Computed values

- bare molybdenum(110), reaction HfCl4 → HfCl3* + Cl* at a full inhibitor layer of butanal (bound by butanal → C4H7O* + ½ H2; 5.9 per nm²), 1.54 nm² supercell, gas pressure 10 Pa: transition-state theory on r²SCAN+rVV10 (remark: not checked against measurements; a product has no bond to the surface, and might desorb; from a constrained structure, not a true saddle; includes a rearrangement of the surface; the product can fall back, so it assumes a further step that takes 1 s; the top may be a constrained point on the way into the layer; with estimated vibrations) log10 of the net rate per site in s⁻¹, ignoring competing reactions (150 °C) -4.3, log10 of the net rate per site in s⁻¹, ignoring competing reactions (250 °C) -5.8, log10 of the net rate per site in s⁻¹, ignoring competing reactions (350 °C) -7.0
- reaction of the OH⁻ anion with Ge(SiH3)(OH)2–SiH3 (model compound for SiGe) that cleaves the Ge–Si linkage in water, 3 additional explicit water molecules, 1 M etchant, associative mechanism: ωB97M-V/C-PCM//B3LYP-D4 (remark: this method missed its lab check; the change with temperature is unreliable; ωB97M-V's barriers for Ge and SiGe are far above those from measured etch rates) log10 of the Eyring rate per bond in s⁻¹ (80 °C, 1 mol/L of etchant) 1.3
- Si-H bond oxidation by aqueous HO2⁻ (SiGe cluster model Si(GeH3)F2-H), multistep oxidation in 1 M etchant with 3 extra explicit solvent waters: PBE0-D3(BJ)/SMD//B3LYP-D4 (remark: this method missed its lab check) Gibbs energy of the reactant complex relative to the separated reactants (25 °C) 19.2 kJ/mol, Gibbs energy of the intermediate relative to the separated reactants (adduct, 25 °C) -45.6 kJ/mol, Gibbs energy of the second transition state relative to the separated reactants (H-O forms, Si-H breaks, O-O breaks and H transfer, 25 °C) 7.7 kJ/mol, Gibbs energy of the product complex relative to the separated reactants (25 °C) -488.7 kJ/mol
- pentatitanium trisilicide [P6_3/mcm], Si antisite on the Ti site (SiTi), Ti sublattice, 4d sites: r²SCAN + defect scattering theory (remark: not checked against measurements; only the initial slope, as a whole at.% may add far less) residual resistivity in the dilute limit (averaged over directions) 79.3 μΩ cm per at.%, residual resistivity in the dilute limit (along a) 87.6 μΩ cm per at.%, residual resistivity in the dilute limit (along c) 62.7 μΩ cm per at.%
- SiHI2* → SiI2* + H* on Co/Si-terminated CoSi2(110): rev-vdW-DF2 (remark: not checked against measurements; an adsorbate has partly split) reaction energy (each species adsorbed separately) -0.06 eV
- (111) face of bare copper, ordered monolayer of the alcohol C4H10O (R-OH → RO* + ½ H2, R = butyl), Γ = 3.64 molecules nm⁻², 1/cell: rev-vdW-DF2 (remark: this kind of calculation missed its lab check; such tilts were far too large) tilt of the tails from the surface normal 51 degrees
- (Y + Cl)-doped rutile TiO2 (8-f.u. cell, 2 Ti replaced with Y, 2 O replaced with Cl), lowest arrangement found, stress-free, space group Imma, the ideal rutile cell's axes a ≤ b: r²SCAN+rVV10 (remark: this method missed its lab check; undoped rutile TiO2 comes out much too soft) soft-mode frequency along a 85 cm-1, soft-mode frequency along b 85 cm-1, soft-mode frequency along c 210 cm-1, soft-mode share of the ionic permittivity along a 0.11, soft-mode share of the ionic permittivity along b 0.11, soft-mode share of the ionic permittivity along c 0.13
- rhombohedral aluminium fluoride, W interstitial (W_i): DD-RSH-CAM (remark: a lower state may be missing; not converged with the cell's size; spin-orbit coupling matters here, and is left out; less sure for a partly filled d or f shell; a charge may not be stable; the host's gap may be too wide; this method missed its lab check) transition level above valence band (+1/0) 10.21 eV, transition level below conduction band (+1/0) 5.31 eV
- gaseous MoCl5(OMe2), name: pentachloro(dimethyl ether)molybdenum: ωB97M-V without VV10//ωB97X-D3(BJ) (remark: not checked against measurements) mean static electronic polarizability 23.3 Å³
- beta-Si3N4 (0001) surface, 6.0 NH2/nm² + 6.0 NH/nm², reaction N-H* + AlCl3 → N-AlCl2* + HCl (first ligand exchange), surface cell area 1.50 nm²: ωB97M-V//r²SCAN+rVV10 (remark: not checked against measurements) adsorption energy before reaction (negative if bound) -2.37 eV, reaction energy (from the separated reactants to the separated products) -0.64 eV, reaction energy (from the separated reactants to the separated products, at the best site found) -0.99 eV, reaction energy (from the separated reactants to the adsorbed products, before desorption) -1.03 eV, desorption energy of the gaseous product 0.40 eV
- the reaction Al(C2H5)2Br* → Al(C2H5)Br* + C2H5* on Al-terminated Al3Ta(110): r²SCAN+rVV10//rev-vdW-DF2 (remark: this method puts whole depositions too far uphill) reaction energy (each species adsorbed separately) 0.33 eV
- an isolated pair of neutral V and Cs atoms, lowest electronic state found, head-on collision, by centre-of-mass energy: scalar-relativistic Hartree-Fock (remark: not checked against measurements) distance of closest approach (at 3 eV) 2.313 Å, distance of closest approach (at 10 eV) 1.845 Å, distance of closest approach (at 30 eV) 1.499 Å, distance of closest approach (at 100 eV) 1.160 Å, distance of closest approach (at 300 eV) 0.884 Å, distance of closest approach (at 1000 eV) 0.619 Å
- Si DB backed by three C atoms near the 4H-SiC(11-20)/SiO2 interface, 0.8 Å into the 4H-SiC from interface 2, total charge +1, reaction: Si-H + H in a bond of the channel → bare Si + H2: HSE06 + transition-state theory with a kT/h prefactor (remark: one path at one site in one model; an end point may not be fully relaxed; a higher saddle may be missing; more than one step, with one saddle converged; this method missed its lab check) log10 of the zero-point-corrected reverse rate per second (at 125 °C) -1.6, log10 of the zero-point-corrected reverse rate per second (at 400 °C) 4.5
- platinum silicide [Pnma], unsupported 0.18-nm-thick nanosheet with (010) faces, made, 1-atomic-layer slab: RPBE on rescaled r²SCAN geometries (remark: as cut, the layer is separate chains rather than a bonded sheet; partly reconstructed from the ideal cut) density of states at the Fermi level (broadened, with the Fermi level inside its gap) 0.189 states/(eV atom)
- adsorbate reaction HI* + F* ⟶ HF* + I* on the (110) surface of tungsten: harmonic transition-state theory on optB88-vdW//rev-vdW-DF2 (remark: the same calculation in rev-vdW-DF2 missed its lab check on barriers) log10 of the forward rate constant in s⁻¹ (200 °C, per site at unit coverages) 11.7, log10 of the forward rate constant in s⁻¹ (300 °C, per site at unit coverages) 11.9, log10 of the forward rate constant in s⁻¹ (400 °C, per site at unit coverages) 12.0, log10 of the backward rate constant in s⁻¹ (300 °C, per site at unit coverages) 5.4
- ClF3/amorphous SiO2 adsorption system, dried surface with strained, exposed silicon and 1.4 free OH per nm², 0.69 intact molecules per nm²: r²SCAN+rVV10 (remark: one small patch, and a learned potential made the glass; the surface is metastable, as it has a lower form; at best metastable, as a reacted form is lower in r2SCAN+rVV10) net Bader charge on the adsorbate -0.05 e, vacuum level shift on adsorption 0.13 eV